Simulation summary

PBEsol predicts that ScRu₂Al [Fm-3m] has a rise of pressure for each kelvin at fixed volume and 300 K by PBEsol of 5.00 MPa/K.
PBEsol predicts that Y2S3 [R-3c] has a rise of pressure for each kelvin at fixed volume and 300 K by PBEsol of 1.31 MPa/K and an absolute value of the change of pressure for each kelvin at fixed volume and 300 K by PBEsol of 1.31 MPa/K.
PBEsol predicts that cubic double perovskite Ba₂ZnWO₆ has a rise of pressure for each kelvin at fixed volume and 300 K by PBEsol of 4.88 MPa/K and an absolute value of the mean linear thermal expansion at 300 K by PBEsol of 11.7 10⁻⁶/K.
PBEsol gives AcB2C2 [P4/mbm] a rise of pressure for each kelvin at fixed volume and 300 K by PBEsol of 2.08 MPa/K and an absolute value of the mean linear thermal expansion at 300 K by PBEsol of 4.7 10⁻⁶/K.
PBEsol gives NbBe₂B₂ [I4/mmm] a rise of pressure for each kelvin at fixed volume and 300 K by PBEsol of 4.48 MPa/K.
PBEsol gives ScZr [C2/m] a rise of pressure for each kelvin at fixed volume and 300 K by PBEsol of 1.60 MPa/K.
PBEsol gives ZrGe [Fm-3m] a rise of pressure for each kelvin at fixed volume and 300 K by PBEsol of 2.73 MPa/K.
PBEsol gives K2NiF4-type CaNdAlO₄ [I4mm] a rise of pressure for each kelvin at fixed volume and 300 K by PBEsol of 5.80 MPa/K.
PBEsol predicts that TaH₂ [P6₃mc] has a rise of pressure for each kelvin at fixed volume and 300 K by PBEsol of 2.93 MPa/K and an absolute value of the mean linear thermal expansion at 300 K by PBEsol of 5.4 10⁻⁶/K.
PBEsol predicts that LiLaI₂ [R-3m] has a rise of pressure for each kelvin at fixed volume and 300 K by PBEsol of 2.76 MPa/K and an adiabatic warming under pressure at 300 K by PBEsol of 16.7 K/GPa.
PBEsol gives SrSiF₆ [R-3m] a rise of pressure for each kelvin at fixed volume and 300 K by PBEsol of 4.82 MPa/K.
PBEsol predicts that rocksalt ScAs has a rise of pressure for each kelvin at fixed volume and 300 K by PBEsol of 2.83 MPa/K.
PBEsol predicts that AgZn₂ [Fd-3m] has a rise of pressure for each kelvin at fixed volume and 300 K by PBEsol of 7.79 MPa/K and a product of the bulk modulus and the squared mean linear expansion at 300 K by PBEsol of 58.5 J/(m³ K²).
PBEsol gives YbTiN₂ [R-3m] a rise of pressure for each kelvin at fixed volume and 300 K by PBEsol of 6.55 MPa/K.
PBEsol gives Y₃ThCoC₃ [Imm2] a rise of pressure for each kelvin at fixed volume and 300 K by PBEsol of 2.16 MPa/K and an absolute value of the change of pressure for each kelvin at fixed volume and 300 K by PBEsol of 2.16 MPa/K.
PBEsol predicts that half-Heusler ZrRuSb has a rise of pressure for each kelvin at fixed volume and 300 K by PBEsol of 3.53 MPa/K and an absolute value of the change of pressure for each kelvin at fixed volume and 300 K by PBEsol of 3.53 MPa/K.
PBEsol predicts that NbBO₄ [I4₁/amd] has a rise of pressure for each kelvin at fixed volume and 300 K by PBEsol of 2.53 MPa/K.
PBEsol predicts that Th₃Si₂ [P4/mbm] has a rise of pressure for each kelvin at fixed volume and 300 K by PBEsol of 2.15 MPa/K and an absolute value of the change of pressure for each kelvin at fixed volume and 300 K by PBEsol of 2.15 MPa/K.
PBEsol gives RbLiS [P4/nmm] a rise of pressure for each kelvin at fixed volume and 300 K by PBEsol of 2.24 MPa/K and an adiabatic warming under pressure at 300 K by PBEsol of 15.9 K/GPa.